Calculated properties

Compound, Space group, Case, Theory, Average surface energy [J/m^2], Mean surface stress (fxx + fyy)/2 (tension positive) [N/m]
rhombohedral Ba3Rh2RuO9 (barium rhodium ruthenium oxide), R3m, "(0001) slab, terminated by a half-occupied layer of Rh, with Ba beneath and, on the other side, terminated by a half-occupied layer of Rh, with 3 O beneath", r²SCAN, 1.41, -0.5